1. Si on Ga's site with added H near the interface of amorphous Al2O3 on β-Ga2O3(-201), at a depth of 2.3 Å inside the β-Ga2O3, measured from interface 1: HISS (remark: one site in one model; shallow levels aren't counted; its depth differs with its charge) stable charge across the gap of β-Ga2O3 2 e
2. bare (010)-oriented β-Ga2O3 surface, surface Ga atom (bonded to 4 O, and to Cl of the adsorbate; 0.3 Å below the adsorbate-free surface's top heavy atom) beside intact adsorbed MoO2Cl2, adsorbed at a surface density of 0.73 × 10¹⁴ per cm²: r2SCAN on r2SCAN+rVV10 geometries (remark: the surface is metastable, as it has a lower form; at best metastable, as a reacted form is lower) ground-state q_Bader(Ga) 1.86 e, Bader charge of Ga with the core hole (hole charge included) 2.21 e
3. ordered Hf0.5Zr0.5O2 (space group Pc), pair made of F substituting for O and Ga substituting for Hf (FO–GaHf), polar orthorhombic phase, Hf and Zr in alternate (001) planes, charge -1, spin 1/2, on the O site with 2 Hf and 1 Zr at a mean 2.11 Å, about C1 symmetry, nucleus: O with 1 Ga at 2.00 Å and 2 Zr at 2.01 to 2.12 Å, 2.0 Å from the atom with the most spin: r2SCAN on HSE06 geometries (remark: this charge is never the stable one; in a test radical the isotropic part was over 25% off the all-electron value) ¹⁷O Fermi contact term -49.6 MHz, axial component of the ¹⁷O hyperfine tensor, (A∥ − A_iso)/2 -5.79 MHz
4. surface-hydroxylated m-HfO2(-111) (2.3 OH_t and 2.3 OH_br per nm²), Fe atom (in C4FeO4; bonded to 4 C, and to O of the surface) of the adsorbed product of the step Fe(CO)5 → Fe(CO)4* + CO, adsorbed at a surface density of 0.76 × 10¹⁴ per cm²: HSE06 ΔSCF on r2SCAN+rVV10 geometries (remark: not checked against measurements; the product may have lower forms; less sure, as electrons probably drifted into a level that the hole pulls down; less sure for a transition metal in a compound) EB(Fe 2p3/2) − EB(Fe 2p3/2 of Fe bonded to 5 C in gas-phase Fe(CO)5) -1.46 eV
5. ZB gallium(III) arsenide, pair made of O substituting for As and the As vacancy (OAs–VAs), spin magnetic moments of 0 and 1 μB in charge states 0 and -1, respectively: HISS + one-dimensional multiphonon theory with HSE06 coupling (remark: one charge is never the lowest (negative U); the same atoms are lower as another defect; such values missed their lab check badly, and real capture can be far faster) direct multiphonon electron capture cross-section at 300 K, charge state 0 1.6e-15 cm²
6. Ge–O bond cleavage in Ge(OH)3-OSiH3, a cluster model of oxidized SiGe, via acidic hydrolysis with H3O⁺ in aqueous solution, etchant at 1 mol/L, no additional explicit waters, associative path: ωB97M-V/SMD//B3LYP-D4 (remark: this method missed its lab check; with so few waters the barrier may be far off) Gibbs free energy barrier at 25 °C (largest rise from the reactants or any preceding minimum) 52.1 kJ mol⁻¹, common logarithm of the transition-state theory (TST) rate per bond per second in 1 molar etchant at 25 °C 3.7, log k2 (Eyring, per bond, k2 in M⁻¹ s⁻¹, 25 °C, infinite dilution) 3.9
7. H-covered Ge(001)-2×1, reaction CH3(g) + H* → CH4(g) (abstraction by a radical) at a surface Sn atom next to Ge, 2.56 nm² cell: r2SCAN+rVV10 (remark: an electron probably moves on adsorption; the surface has already gained unpaired spins) zero-point vibrational contribution to ΔE_ads in the pre-reaction state 0.16 eV
8. transition state of the gas-phase oxidative addition CuCp + H2O → CuHCp(OH), S = 0 pathway: ωB97X-D3(BJ) breaking O–H bond length 1.73 Å, MBO(O–H) for the breaking bond 0.14, r(Cu–O) for the bond being formed 1.82 Å, BO_Mayer(Cu–O) of the forming bond 0.94, r(Cu–H) for the bond being formed 1.43 Å, BO_Mayer(Cu–H) of the forming bond 0.68
9. TiN/Al0.67Sc0.33N/TiN stack in short circuit ((0001)-oriented wurtzite film, Ti-terminated (111) electrodes), 8 cation planes thick, ordered alloy with zigzag chains of the rarer cation, rock-salt TiN strained to fit the film, single domain, with 1/3 F added for each outermost cation at its top interface, polarized toward the top interface: PBEsol with a finer k-mesh on r2SCAN+rVV10 geometries (remark: not checked against measurements; the electrode is strained by up to 5.6%; includes any change in the interface's reconstruction) energy change from the stoichiometric interface (relative to F2 at 0 K, uncorrected) -4.11 eV per F added
10. sinoite (disilicon dinitride oxide), pair made of antisite N on the O sublattice and antisite O on the N sublattice (NO–ON), charge -1, spin 1/2, about C1 symmetry, nucleus: N with 3 Si at 1.72 to 1.75 Å, 1.75 Å from the atom with the most spin, the higher in isotropic coupling's size of 2 such: r2SCAN on HSE06 geometries (remark: this charge is never the stable one; in a test radical the isotropic part was over 25% off the all-electron value) ¹⁴N isotropic hyperfine coupling constant 26.6 MHz, ¹⁴N anisotropic hyperfine constant b (A∥ = a + 2b) 3.22 MHz
11. the gas-phase abstraction YCl3 + SiCl3 → YCl2 + SiCl4: ωB97X-D3(BJ) S(TS) − S(separated reactants) at 298 K and 1 bar on the doublet spin surface -178.9 J/(mol K), zero-point energy correction to the activation enthalpy from separated reactants (doublet pathway) 1.7 kJ mol⁻¹
12. a-In–Ga–Zn–O with cation ratio In:Ga:Zn = 3:2:1, O atom (bonded to 1 In, 2 Ga and 1 Zn; 3.33 Å from the defect) at interstitial H (charge +1; as a hydroxyl; nearest metals Ga at 2.4 Å, Zn at 2.5 Å, Ga at 2.8 Å, Zn at 2.9 Å and Ga at 3.1 Å): DFT-r2SCAN (remark: such values missed their lab check; a learned potential made the glass) ¹⁷O quadrupolar coupling constant C_Q -2.19 MHz, ηQ 0.68
13. Al(111) clean surface, reaction F* + SiF3* → SiF4 (ligand's removal by a reducing agent's fragment; following SiF4 → SiF3* + F*; the grafted Si is bonded to one Al of the surface), 1.10 nm² supercell: rev-vdW-DF2//r2SCAN+rVV10 (remark: not checked against measurements; other bonds change too; the reference surface isn't in its lowest form) activation energy of the reverse reaction starting from the adsorbed products 0.25 eV
14. V_Ga near the interface of pseudomorphic Al0.25Ga0.75N on GaN(0001), d = 4.2 Å from interface 1 into Al0.25Ga0.75N, the Ga face (0001) of GaN against Al0.25Ga0.75N, 4-fold N coordination: DFT-r2SCAN (remark: one site in one model; one charge is only metastable; the defect moves or rebonds away from this site; a broken-symmetry spin state; the same calculation in HSE06 missed its lab check) (+2/+1) charge transition level above the VBM of GaN -0.31 eV
15. SiH2(SiH3)–Br + HF reaction in water (Si–Br cleavage, cluster model of Si following a halogen etch), 1 M etchant, 3 more waters treated explicitly, associative channel: ωB97M-V/C-PCM//B3LYP-D4 (remark: this method missed its lab check; no saddle was found, so a constrained structure stands in for it) Gibbs energy at 25 °C of the second transition state, where the silicon–bromine bond breaks, referenced to infinitely separated reactants 6.9 kJ mol⁻¹
16. Ir(acac)(CO)2* → Ir(CO)2* + acac* step on Ir(111) with 3.7 NH per 100 Å² preadsorbed, 1.61 nm² cell, acac: acetylacetonate: harmonic transition-state theory on optB88-vdW//rev-vdW-DF2 (remark: the same calculation in rev-vdW-DF2 missed its lab check on clean surfaces' barriers; the layer has a lower arrangement that the search missed; the barrier may be far too high, as the path may not begin at the reactant's lowest pose; the layer rearranges into a higher form than its reference, and a lower one may exist; the search may have missed a lower arrangement of the layer; DFT didn't follow the whole path; may be too fast, as any rise to the separated fragments isn't counted) log10 k_fwd (s⁻¹) at 200 °C -3.2, log10 k_fwd (s⁻¹) at 300 °C -0.3, log10 k_fwd (s⁻¹) at 400 °C 1.7, log10(reaction probability per collision from the gas) at 300 °C, site blocking by the layer ignored 0.0
17. a-In–Ga–Zn–O with cation ratio In:Ga:Zn = 2:1:3, 12 O atoms (those within 4 Å of the defect) at interstitial H (charge -1; as H on metal; nearest metals Zn at 1.6 Å, Zn at 1.7 Å, Ga at 2.5 Å, Zn at 2.5 Å and Ga at 3.0 Å): DFT-r2SCAN (remark: not checked against measurements; a learned potential made the glass; usually not the lowest form at this charge; without the cell's charged background, about 0.2 eV higher per unit of positive charge) mean initial-state chemical shift in O 1s binding energy with respect to the same sites in the defect-free host 0.01 eV
18. one N2 molecule on suspended graphene with a pore of one removed hexagon (six atoms): rev-vdW-DF2 on r2SCAN+rVV10 geometries (remark: r2SCAN+rVV10 missed its lab check on the few such cases measured; a lower path may be missing; the gas bonds to the opening on its way, and may stay there; the molecule can also react with the sheet; partly strain, at r2SCAN+rVV10's lattice constant) transition-state energy ETS for crossing the membrane, relative to the free gas 0.26 eV, diffusion barrier through the sheet, starting from the physisorption site 0.37 eV
19. Ag at the coincidence interface of Rh(111) with Ta-terminated WC-type TaN(0001), one solute atom per 1.00 nm², matched at 16:13 surface cells, rotated by 13.9°, TaN strained by 1.5% and 1.5%: RPBE (remark: the same calculation in r2SCAN missed its lab check; an idealized interface, with no sites tried inside the TaN; the conductor would break within itself first) Δ(2γ_int) per solute atom in the Rice-Wang model, solute on the Rh fracture surface (negative = embrittling) -0.76 eV
20. reaction Co(EtCp)2* → Co(EtCp)* + (EtCp)* on Si-terminated CoSi2(111) precovered with 4.7 I per nm², supercell area of 1.49 nm²: r2SCAN+rVV10//rev-vdW-DF2 (remark: the same calculation in rev-vdW-DF2 missed its lab check on clean surfaces' barriers; DFT didn't follow the whole path; the clean surface's value is doubtful) change in transition-state energy from the clean surface, with both energies relative to the gas 0.60 eV
21. O vacancy holding one H in amorphous In-Sc oxide (In:Sc = 5:1), EF at the CBM, chemical potentials referenced to ½O2 and ½H2: DFT-HSE06 (remark: a learned potential made the glass; not checked against measurements) standard deviation of the site-dependent formation energy for the charge state q = +1 0.25 eV
22. F–Si(100)(2×1) with one Si–F bond per dimer atom, Cl atom (bonded to Al; Cl-Al 2.12 Å; one of 2 alike) of intact adsorbed AlCl3, adsorbed at a surface density of 0.85 × 10¹⁴ per cm²: r2SCAN+rVV10 (remark: at best metastable, as a reacted form is lower) z coordinate relative to the highest non-hydrogen atom of the slab without adsorbate 0.1 Å
23. α-cristobalite SiO2(101) with 4.9 single silanols per nm², band of the Si-O stretch of OH bonded to Hf and Si (one mode per cell) at the reacting site before the step O-HfCl3* + H2 → O-HfHCl2* + HCl (earlier: HfCl4 binds at O-H and loses Cl as HCl), 1.6 nm² cell: DFT-PBEsol (remark: not checked against measurements; less sure, as it couples to atoms that were held; rough, from few k-points) IR intensity per cell summed over both in-plane directions 500 km/mol
24. Si3Ge:Cd (P-4m2, [Cd] = 7.5×10²⁰ cm⁻³, 6.25% of Ge sites), chemically ordered alloy, periodic neutral impurities, r2SCAN lattice of the undoped host, spin-orbit coupling neglected: LAK on r2SCAN geometries (remark: not checked against measurements; its carriers are neither clearly free nor bound) net magnetic moment per dopant 0.69 Bohr magnetons, on-site magnetic moment of cadmium 0.07 Bohr magnetons, spin magnetic moment on the atoms coordinating Cd 0.14 Bohr magnetons